Computed values

At the HSE06 level, LaZrS3 [Cmcm] shows a calculated band gap of 0.00 eV.